dissociation of adsorbed SiH3CH3 into adsorbed SiH2CH3 and adsorbed H on the Si-terminated (011) surface of IrSi (b < a < c setting) precovered with 5.1 F per nm², 1.57 nm² cell | harmonic transition-state theory on RPBE//rev-vdW-DF2 | log10 of the site-normalized backward rate constant in s⁻¹ at unit coverages, 300 °C -0.2
the reaction Rh(C2H4)2(Cp)* → Rh(C2H4)(Cp)* + C2H4* on Rh(100) | harmonic transition-state theory on rev-vdW-DF2 (remark: this method missed its lab check on barriers; a bond is so stretched that an adsorbate may be little more than its pieces; a pose with a barely broken bond is lower; an earlier saddle may be higher) | log10 of the site-normalized backward rate constant in s⁻¹ at unit coverages, 300 °C 3.7
the reaction Mo(CH2CHCH2)Cp(CO)2* → Mo(cyclo[CCHCHCHCH])(CH2CHCH2)(CO)2* + H* on Mo(110) | harmonic transition-state theory on RPBE//rev-vdW-DF2 (remark: an adsorbate's ring lies on the surface, and has nearly left its metal; it probably has a faster way to split) | log10 of the site-normalized backward rate constant in s⁻¹ at unit coverages, 300 °C -4.3
dissociation of adsorbed Mo(NH)(PF3) into adsorbed MoN(PF3) and H on Mo/N-terminated β-Mo2N(001) | harmonic transition-state theory on RPBE//rev-vdW-DF2 (remark: a ligand is bound by another atom than usual) | log10 of the site-normalized backward rate constant in s⁻¹ at unit coverages, 300 °C 1.5
Pt(cyclo-CCHCHCHCH)(CH3)3* → Pt(CH3)3* + cyclo-CCHCHCHCH* on Pt(111) | harmonic transition-state theory on r2SCAN+rVV10//rev-vdW-DF2 (remark: the same calculation in rev-vdW-DF2 missed its lab check on barriers; the saddle has no imaginary mode on a rigid slab) | log10 of the site-normalized backward rate constant in s⁻¹ at unit coverages, 300 °C 8.2
the reaction Hf(NH3)CpCl3* → Hf(NH3)CpCl2* + Cl* on Hf/N-terminated HfN(100) | harmonic transition-state theory on RPBE//rev-vdW-DF2 | log10 of the site-normalized backward rate constant in s⁻¹ at unit coverages, 300 °C 9.8
SiH3CH3* → SiH2CH3* + H* on NiSi(111) (Ni/Si-terminated) with 1.3 nm⁻² of preadsorbed N,N'-diisopropylacetamidinate, 1.54 nm² cell, iPr-amd: N,N'-diisopropylacetamidinate | harmonic transition-state theory on rev-vdW-DF2 (remark: this method missed its lab check on clean surfaces' barriers; only an estimate, as no saddle converged) | log10 of the site-normalized backward rate constant in s⁻¹ at unit coverages, 300 °C 3.2 | log10 of the probability of reaction per impinging gas molecule at 300 °C, provided the layer does not block it -1.5
reaction Cu(hfac)2* → Cu(CF3C(O)CC(CF3)O)(hfac)* + H* on Al/Cu-terminated θ-CuAl2(101), hfac: hexafluoroacetylacetonate | harmonic transition-state theory on r2SCAN+rVV10//rev-vdW-DF2 (remark: the same calculation in rev-vdW-DF2 missed its lab check on barriers; the surface itself rearranges; the barrier may be far too high, as the path may not begin at the reactant's lowest pose; it probably has a faster way to split) | log10 of the site-normalized backward rate constant in s⁻¹ at unit coverages, 300 °C 4.1 | log10 of the probability of reaction per surface impingement from the gas at 300 °C 0.0
the reaction SiH3CH3* → SiH2CH3* + H* on Si-terminated TaSi2(10-12) precovered with 3.9 N(CH3)2 per nm², 1.53 nm² cell | harmonic transition-state theory on rev-vdW-DF2 (remark: this method missed its lab check on clean surfaces' barriers; the surface itself rearranges; the layer rearranges into a higher form than its reference, and a lower one may exist; getting through the layer probably has a higher barrier) | log10 of the site-normalized backward rate constant in s⁻¹ at unit coverages, 300 °C 5.4 | log10 of the probability of reaction per impinging gas molecule at 300 °C, provided the layer does not block it -2.0
surface reaction Al(CH3)2Cl* + RuCl4* ⟶ Al(CH3)2Cl2* + RuCl3* on the Al/Ru-terminated RuAl(110) slab | harmonic transition-state theory on RPBE//rev-vdW-DF2 (remark: a bond is so stretched that an adsorbate may be little more than its pieces; close to its periodic image, so may depend on the cell's size; only an estimate, as no saddle converged; further bonds break past the saddle) | log10 of the site-normalized backward rate constant in s⁻¹ at unit coverages, 300 °C 2.7
reaction Co(EtCp)* → Co(cyclo[C(CHCH3)CHCHCHCH])* + H* on Co/Si-terminated CoSi2(110) | harmonic transition-state theory on optB88-vdW//rev-vdW-DF2 (remark: the same calculation in rev-vdW-DF2 missed its lab check on barriers; the surface itself rearranges) | log10 of the site-normalized backward rate constant in s⁻¹ at unit coverages, 300 °C 7.1
reaction Al(Me-amd)I* → AlI* + Me-amd* on Al-terminated NiAl(100), Me-amd: N,N'-dimethylacetamidinate | harmonic transition-state theory on RPBE//rev-vdW-DF2 (remark: a lower minimum than the products' lies just after the saddle) | log10 of the site-normalized backward rate constant in s⁻¹ at unit coverages, 300 °C 5.6
elementary step Ti(cyclo-CCHCHCHCH)Cl3* → TiCl3* + cyclo-CCHCHCHCH* on Ti5Si3(0001) (Si/Ti-terminated) | harmonic transition-state theory on rev-vdW-DF2 (remark: this method missed its lab check on barriers; the program warned about an electronic state) | log10 of the site-normalized backward rate constant in s⁻¹ at unit coverages, 300 °C 4.7
reaction SiN(CH3)2* → N(CH3)2* + Si* on Ru/Si-terminated CsCl-type RuSi(110) precovered with 6.2 C per nm², 0.97 nm² cell | harmonic transition-state theory on optB88-vdW//rev-vdW-DF2 (remark: the same calculation in rev-vdW-DF2 missed its lab check on clean surfaces' barriers; the surface itself rearranges; the saddle has no imaginary mode on a rigid slab; the layer rearranges into a higher form than its reference, and a lower one may exist; may include a further rebuilding of the surface; the barrier may be too low, as DFT didn't follow the whole path; the saddle is mainly another motion than the bond's breaking) | log10 of the site-normalized backward rate constant in s⁻¹ at unit coverages, 300 °C -2.0
scission of SiCl3OH* into SiCl3* and OH* on Si-terminated WSi2 (112) in its tetragonal form, precovered with 12.9 O atoms per nm², 1.24 nm² cell | harmonic transition-state theory on rev-vdW-DF2 (remark: this method missed its lab check on clean surfaces' barriers; the surface itself rearranges; the layer rearranges into a higher form than its reference, and a lower one may exist; may include a further rebuilding of the surface; only an estimate, as no saddle converged) | log10 of the site-normalized backward rate constant in s⁻¹ at unit coverages, 300 °C -3.6
the reaction AlH2(acac)* → AlH(acac)* + H* on Al-terminated Ni2Al3(10-11), acac: acetylacetonate | harmonic transition-state theory on RPBE//rev-vdW-DF2 | log10 of the site-normalized backward rate constant in s⁻¹ at unit coverages, 300 °C 9.1 | log10 of the probability of reaction per surface impingement from the gas at 300 °C 0.0